| Compound | Space group | System | Method | Remark | Result |
|---|---|---|---|---|---|
| substitutional nitrogen impurity (N_O) in an amorphous oxide of In and Zn in the atomic ratio 1:1 | - | O site originally coordinated by two Zn (1.86, 1.88 Å) and one In (2.07 Å), Fermi level at the CBM, referenced to ½N<sub>2</sub> and ½O<sub>2</sub> | hybrid DFT (HSE06) | a learned potential made the glass; not checked against measurements, and a related check on crystals missed; a single hole may be bound too weakly; one site in one model | formation energy of the defect in the 0 charge state 4.32 eV |
| fluorite-type CoSi<sub>2</sub> | - | vacancy–Pt complex (V<sub>Co</sub>–Pt<sub>Co</sub>), ground-state configuration along the migration path | DFT (r2SCAN) | a rival form or path lies close; not checked against measurements | P<sub>min</sub>, lowest principal value of the elastic dipole tensor P<sub>ij</sub> (P > 0 for expansion) 5.7 eV; second-largest principal component of the elastic dipole tensor (positive if the defect expands the lattice) 5.8 eV; maximum eigenvalue of the elastic dipole tensor P<sub>ij</sub> (positive = expansive) 6.1 eV |
| gas-phase reaction BCl3(NH2Me) → BCl3 + MeNH2 | - | - | PBE0-D3(BJ) | - | B-L bond length in the reactant (L = leaving ligand, bound through N) 1.612 Å; total Wiberg-Mayer bond index to the leaving ligand 0.72; relaxed bond stiffness (inverse compliance) of the bond being cleaved 222 N/m; net charge on the dissociating ligand in the undissociated reactant from Bader analysis 0.09 e; ΔE<sub>elec</sub> for dissociation into unrelaxed fragments 249 kJ/mol |
| α-quartz SiO2 | P3221 | Re on Si's site, charge -1, spin 2, about C2 symmetry, nucleus: Si with 4 O at 1.57 to 1.63 Å, 3.31 Å from the atom with the most spin, mean of 2 alike | PBEsol on HSE06 geometries | the ground state is unsure | Voronoi spin population of the atom 0.019 electrons |
| F in place of one Rh atom 4.3 Å below the Rh(111) surface | - | - | RPBE on rescaled rev-vdW-DF2 geometries | the same calculation in rev-vdW-DF2 missed its lab check on pure metals | incorporation energy of F in place of Rh (F supplied by gaseous HF minus ½ H<sub>2</sub>, displaced atom going to crystalline Rh) 4.03 eV |
| cubic Cu | Fm-3m | open step edge parallel to [11-2] between (111) terraces, vicinal model: unreconstructed (132), single-height steps, terrace width = 5.0 Å | DFT (PBEsol) | the same calculation in r2SCAN+rVV10 missed its lab check | E<sub>step</sub> per period along the step 631 meV; step line energy 144.4 meV/Å |
| wurtzite GaN | P63mc | Ge on Ga's site next to a vacancy of Ga, charge -1, spin 1/2, about Cs symmetry, nucleus: Ge with 4 N at 1.79 to 1.91 Å, part of the defect, 5.12 Å from the atom with the most spin | hybrid DFT (HSE06) | the isotropic part lacks core polarization | a<sub>iso</sub>(⁷³Ge) 0.13 MHz; uniaxial part (A∥ − A<sub>iso</sub>)/2 of the Ge-73 hyperfine tensor -0.03 MHz |
| an isolated pair of neutral Sb and Bi atoms | - | lowest electronic state found, head-on collision, by centre-of-mass energy | scalar-relativistic CCSD(T) | not checked against measurements; lacks spin-orbit coupling, which matters here | minimum internuclear distance at a collision energy of 1 eV 2.085 Å; minimum internuclear distance at a collision energy of 3 eV 2.001 Å; minimum internuclear distance at a collision energy of 10 eV 1.825 Å; minimum internuclear distance at a collision energy of 30 eV 1.593 Å; minimum internuclear distance at a collision energy of 100 eV 1.305 Å |
| bare W(110) | - | C atom (in C2H4O; bonded to O and C, and to 3 W of the surface) of reacted acetic acid (split into C2H4O (on W) and O (on W)), coverage 0.88 per nm² | r2SCAN+rVV10 | other products may be lower | internuclear distance of the carbon-oxygen bond 1.50 Å; C–C bond length 1.50 Å; shortest C–W bond length to the surface 2.10 Å; max. C-W bond length (adsorbate-substrate) 2.44 Å; Δz above the uppermost heavy atom of the adsorbate-free surface 1.6 Å |
| a 4-atom Rh cluster on bare wurtzite ZnO(10-10) | - | lowest form found, unreacted with the surface | rev-vdW-DF2 | the same calculation in r2SCAN+rVV10 missed its lab check; rests on an intact structure that is metastable against reacting with the surface; its magnetic state differs between methods | reaction energy for dissociation into adsorbed fragments of 2 and 2 atoms 2.16 eV |
| the gas-phase dissociative ionization e⁻ + Pt(CO)2(PH3) → Pt(CO)2 + PH3⁺ + 2 e⁻ | - | - | CCSD(T)//ωB97X-D3(BJ) | not checked against measurements | thermochemical threshold E<sub>th</sub>(0 K) 10.62 eV |
| bond scission of adsorbed Ta(CH<sub>2</sub>)(CH<sub>3</sub>)<sub>2</sub>Cl<sub>2</sub> that gives Ta(CH<sub>3</sub>)<sub>2</sub>Cl<sub>2</sub>* and CH<sub>2</sub>* on the Si-terminated (10-12) surface of TaSi<sub>2</sub> | - | - | RPBE//rev-vdW-DF2 | this method puts whole depositions too far uphill; the surface itself rearranges | reaction energy with each species adsorbed separately -0.02 eV |
| gas-phase dissociation V(O)Me3 → VMe3 + O | - | - | PBE0-D3(BJ)//ωB97X-D3(BJ) | not checked against measurements | 0 K bond dissociation energy 6.32 eV |
| InGaZnO<sub>4</sub> (amorphous, quench rate = 270 K/ps) | - | O atom (neighbours Ga at 1.87 Å (which has 4 O), Ga at 2.04 Å (5 O), Zn at 2.24 Å (5 O), In at 2.25 Å (6 O), Zn at 2.48 Å (3 O); 3.72 Å from the defect) at an O vacancy (charge 0; the missing O was bonded to 1 In and 2 Zn; nearest metals Zn at 1.4 Å, In at 1.7 Å, Zn at 1.8 Å, In at 3.2 Å and Zn at 3.5 Å) | r2SCAN with a full core hole | such values missed their lab check; a learned potential made the glass; the structure isn't a minimum in HSE06 | O K-edge absorption onset shift relative to the same atom without the defect -0.20 eV; O K-edge XAS centroid shift vs. the same atom in the defect-free structure -0.01 eV |
| amorphous InGaZnO_x (In/Ga/Zn molar ratio 1/2/1) | - | O atom (bonded to 1 Ga and 2 Zn; 2.68 Å from the defect) at an O vacancy holding one H (charge +1; as H on metal; the missing O was bonded to 1 In, 1 Ga and 1 Zn; nearest metals Ga at 1.8 Å, In at 2.1 Å, Zn at 2.5 Å, Ga at 2.8 Å and Zn at 3.4 Å) | LAK on r2SCAN geometries | such values missed their lab check; a learned potential made the glass | C_Q (e²qQ/h) of ¹⁷O 5.12 MHz |
| wurtzite AlN alloyed with B at 8.33% of the cation sites | - | film orientation (0001), biaxial strain -2%, one Al<sub>44</sub>B<sub>4</sub>N<sub>48</sub> SQS, switching path: uniform, via layered hexagonal | DFT (r2SCAN) | not checked against measurements | energy barrier for polarization reversal 521.1 meV per formula unit; relative energy of the reversed state (initial state = 0, dopants not redistributed) 0.0 meV per formula unit |
| amorphous TiO<sub>2</sub> with 4.1 OH/nm² | - | reaction O-H* + Hf(NMe2)4 → O-Hf(NMe2)3* + HNMe2 (Hf(NMe2)4 = tetrakis(dimethylamido)hafnium) at a full inhibitor layer of butanethiol (bound by BuSH + OH* → C4H9S* + H2O; 2.7 per nm²), less one molecule per cell,, surface cell area 1.46 nm², p = 10 Pa | transition-state theory on HSE06-D3(BJ)//r2SCAN+rVV10 | not checked against measurements; one patch of a glass that a learned potential made; with estimated vibrations | activation energy from the local Arrhenius slope for gaseous product desorption at 250 °C 0.62 eV; log10(k<sub>des</sub>/s⁻¹) of the gaseous product at 250 °C 12.1 |
| cubic Al<sub>2</sub>La | Fd-3m | no deviation from stoichiometry | PBEsol + transition-state theory with r2SCAN vibrations | the same calculation in r2SCAN missed its lab check on diffusion in compounds; a lower path may exist | Arrhenius activation energy of the mass-transport diffusion coefficient of complete formula units (not a tracer coefficient) at 300 °C 2.22 eV; lg(D/(cm²/s)) for net, non-tracer transport of entire formula units, T = 100 °C -33.0; lg(D/(cm²/s)) for net, non-tracer transport of entire formula units, T = 300 °C -22.3; lg(D/(cm²/s)) for net, non-tracer transport of entire formula units, T = 400 °C -19.5 |
| the gas-phase reaction Hf(N(CH3)2)4 → HfH(N(CH3)2)3 + CH3NCH2 | - | - | r2SCAN+rVV10//PBE0-D3(BJ) | not checked against measurements | ΔH<sub>rxn</sub> at 298 K 194.2 kJ/mol |
| dissociation of adsorbed H<sub>2</sub> into 2 H adatoms on Ru(0001) at a Cp coverage of 2.5 nm⁻² | - | simulation cell of 1.59 nm² in the surface plane | RPBE//rev-vdW-DF2 | not checked against measurements; an adsorbed state may be short-lived | reaction energy with each species adsorbed separately -0.87 eV |
| tetragonal WSi<sub>2</sub> | I4/mmm | Pt_W at the (110) stacking fault, fault vector 1/4[1-11] | PBEsol on r2SCAN geometries | not checked against measurements | segregation energy at the site closest to the fault plane (negative = bound) 0.329 eV; ΔE<sub>seg</sub> (most favorable site near the fault, negative = segregation favored) -0.328 eV |
| rearranged form of amorphous Si3N4 with F and NH | - | recoil ejection of NH from the surface, kick along the outward normal to the group NH as a whole, which has 2 N-Si bonds to the surface and whose N lies 0.68 Å below the highest atom, 1.16 nm² cell at 0 K, one trajectory after a recoil of 8.585 eV | r2SCAN molecular dynamics | a learned potential made the glass | potential energy change at 5.41 fs 2.61 eV; potential energy change at 12.38 fs 5.12 eV; potential energy change at 25.77 fs 7.15 eV; potential energy change at 45.09 fs 7.24 eV; potential energy change at 74.13 fs 7.45 eV; potential energy change at 109.61 fs 7.30 eV |
| orthorhombic CoB | Pnma | crystal structure from r²SCAN, cell edges b, c, a in order of increasing length | DFT (r2SCAN) | it has a gap, or nearly one, in some functional, so may be no metal | ⟨v<sub>F</sub>⟩ 1.43 ×10⁵ m/s |
| amorphous HfO2 with 6.7 OH per nm² | - | full inhibitor layer of 1,3-dimethylimidazol-2-ylidene (bound by IMe + H* → C5H9N2*), 1.19 nm² cell, 0.8 molecules per nm² | r2SCAN+rVV10 | one more molecule would fit; one patch of a glass that a learned potential made | fraction of surface area covered by the molecules' vdW spheres 0.33; maximum gap diameter, d<sub>max</sub> 7.9 Å; average height of each molecule's highest atom above the surface 2.0 Å |
| alpha-Al2O3 | R-3c | interstitial C, net spin 0 μB at charge +4 and 1 μB at charge +3, in a metastable form at charge +4 | DFT (r2SCAN) | the same atoms are lower as another defect; an unsure charge correction; this method missed its lab check | (+4/+3) thermodynamic transition level above the valence band edge 0.96 eV; (+4/+3) thermodynamic transition level below the conduction band edge 6.19 eV |
| orthorhombic IrSi | Pnma | freestanding 0.83 nm (100) film, [001] transport at 300 K, 9 atomic layers, two Si-terminated surfaces with an as-cut outer Si–Ir interlayer distance of 1.00 Å | RPBE on rescaled r2SCAN geometries | not checked against measurements | ballistic electrical conductance per unit transverse length 6.01 G₀/nm; ballistic Landauer conductance per cross-sectional area G/A 0.554 ×10¹⁵ S/m²; area-normalized ballistic conductance relative to bulk 1.71; bulk-normalized conductivity (CRTA, same τ as bulk) 1.64 |
| orthorhombic LuSi | Cmcm | Si excess of 0.2 at.% | PBEsol + dilute-defect thermodynamics | the same calculation in r2SCAN missed its lab check on diffusion in compounds | E<sub>a</sub>,eff for V_Lu-mediated diffusion along [001] at 300 °C (formation + migration) 3.24 eV; E<sub>a</sub>,eff for V_Si-mediated diffusion along [001] at 300 °C (formation + migration) 4.30 eV; total effective activation energy Q<sub>c</sub> for diffusion parallel to the c axis by the Lu antisite/vacancy defect pair at 300 °C, sum of formation and migration terms 11.37 eV; Q<sub>eff</sub> for c-axis diffusion via divacancies at 300 °C, E<sub>f</sub> + E<sub>m</sub> 5.01 eV; effective activation energy of Lu interstitial diffusion along the c axis at 300 °C (formation + migration) 8.84 eV; effective activation energy of Si interstitial diffusion along the c axis at 300 °C (formation + migration) 2.93 eV |
| nitrogen adatom on a free-standing WS<sub>2</sub> monolayer | - | coverage 0.72 per nm², reacted: NS (with S from the surface, on W) | rev-vdW-DF2//r2SCAN+rVV10 | not checked against measurements; other products may be lower | reactive adsorption energy relative to the gas-phase molecule (negative = exothermic) -3.13 eV |
| Mo(C<sub>2</sub>H<sub>4</sub>)F<sub>5</sub>_ads on molybdenum (110) | - | - | rev-vdW-DF2 | some starts fell apart, so it may be short-lived | net charge of the adsorbed species by Bader analysis -1.99 e; adsorption-induced work function shift Δφ for a surface area of 1.12 nm² per adsorbate 0.75 eV; largest harmonic frequency of the adsorbed species 2937 cm^-1 |
| amorphous InGaZnO_x (In/Ga/Zn molar ratio 2/1/3) | - | O atom (bonded to 3 In and 1 Zn; 2.67 Å from the defect) at an O vacancy (charge +2; the missing O was bonded to 1 In and 2 Zn; nearest metals Zn at 2.2 Å, Zn at 2.3 Å, In at 2.4 Å, Zn at 3.1 Å and In at 3.1 Å) | HSE06 on r2SCAN geometries | such values missed their lab check; a learned potential made the glass | C_Q (e²qQ/h) of ¹⁷O 4.69 MHz |
| CH<sub>3</sub>O adsorbed on Hf/N-terminated HfN(100) | - | simulation cell of 1.03 nm² in the surface plane | rev-vdW-DF2 | the surface itself rearranges; lies above a mixture of thinner and denser layers in rev-vdW-DF2; the program warned about an electronic state | work function Φ at 10.7 nm⁻² 3.13 eV; average QTAIM (Bader) charge per adsorbate at 10.7 nm⁻² -0.61 e |
| homogeneous gas-phase protolytic reaction between TaBr<sub>5</sub> and HCl producing TaBr<sub>4</sub>Cl and HBr | - | - | transition-state theory with Eckart tunneling on PW6B95-D3(BJ)//ωB97X-D3(BJ) | the same calculation in ωB97M-V missed its lab check on rates | log10 k<sub>HPL</sub> at 100 °C (k in cm³/molecule/s) -15.5; log10 k<sub>HPL</sub> at 200 °C (k in cm³/molecule/s) -15.0; log10 k<sub>HPL</sub> at 300 °C (k in cm³/molecule/s) -14.6; log10 k<sub>HPL</sub> at 400 °C (k in cm³/molecule/s) -14.3 |